Computed values

DFT (PBEsol) predicts that BaTl2Mo2O8 in No. 166 has an E_f of -2.01 eV atom⁻¹.
r2SCAN+rVV10 predicts that TiCoNiZn in I-4m2 has an E_f of -0.34 eV atom⁻¹.
DFT (r2SCAN) gives ScCuSnS3 in No. 36 an E_f of -1.15 eV atom⁻¹.
DFT (LDA) gives InRhF6 in No. 12 (remark: doubtful: it includes the strain energy of another functional's geometry) an E_f of -2.11 eV atom⁻¹.
vdW-DF-cx gives Ti3NbSi2 in No. 42 (remark: doubtful: it includes the strain energy of another functional's geometry) an E_f of -0.71 eV atom⁻¹.
vdW-DF2 gives Y3Ni2AuIn3 in No. 189 (remark: doubtful: it includes the strain energy of another functional's geometry) an E_f of -0.46 eV atom⁻¹.
MACE-MPA-0+D3(BJ) (machine-learned potential) predicts that Cs2MgBr2Cl2 in I4/mmm has an E_f of -2.10 eV atom⁻¹.
OFR2 predicts that BeAg2SiSe4 in No. 82 (remark: doubtful: it includes the strain energy of another functional's geometry) has an E_f of -0.42 eV atom⁻¹.
DFT (PBEsol) gives Ba4Zn3CdO4S4 in No. 8 an E_f of -1.78 eV atom⁻¹.
DFT (PBEsol) gives Sn8Ge4PbSi3 in Pm an E_f of 0.13 eV atom⁻¹.
DFT (PBEsol) predicts that VCr4Ir5 in No. 123 has an E_f of -0.25 eV atom⁻¹.
hybrid DFT (HSE06) predicts that LaY3Au4Ge4 in C2/m (remark: doubtful: it includes the strain energy of another functional's geometry) has an E_f of -0.91 eV atom⁻¹.
r2SCAN+SOC gives La3AuAg3 in No. 44 (remark: doubtful: it includes the strain energy of another functional's geometry) an E_f of -0.43 eV atom⁻¹.
SG4 gives W5RuIr4 in No. 123 (remark: doubtful: it includes the strain energy of another functional's geometry) an E_f of -0.22 eV atom⁻¹.
rev-vdW-DF2 gives TiMnRhGe in No. 216 (remark: doubtful: it includes the strain energy of another functional's geometry) an E_f of -0.59 eV atom⁻¹.
DFT (r2SCAN) predicts that Co8Sn in No. 139 has an E_f of 0.07 eV atom⁻¹.